DFT results

[DD-PBE0 on HSE06 geometries] α-quartz SiO2 in P3221, vacancy of Si, charge -1, spin 1/2, about C1 symmetry, nucleus: O with 2 Si at 1.60 to 1.78 Å, part of the defect, 3.0 Å from the atom with the most spin (remark: this charge is never the stable one): ¹⁷O isotropic hyperfine coupling constant = 0.27 MHz, axial component of the ¹⁷O hyperfine tensor, (A∥ − A_iso)/2 = -0.32 MHz, ¹⁷O nuclear quadrupole coupling e²Qq/h = -7.18 MHz, site spin magnetisation (Voronoi-cell integration) = -0.001 electrons
[PBEsol on HSE06 geometries] baddeleyite-type HfO2, carbon-carbon pair (C_O–C_O), charge +1, spin 1/2, on the O site with 3 Hf at a mean 2.08 Å and the O site with 3 Hf at a mean 2.08 Å, about C1 symmetry, nucleus: O with 4 Hf at 2.13 to 2.30 Å, 2.73 Å from the atom with the most spin: ¹⁷O isotropic hyperfine coupling constant = -5.60 MHz, axial component of the ¹⁷O hyperfine tensor, (A∥ − A_iso)/2 = -2.18 MHz, ¹⁷O nuclear quadrupole coupling e²Qq/h = -0.84 MHz, site spin magnetisation (Voronoi-cell integration) = 0.018 electrons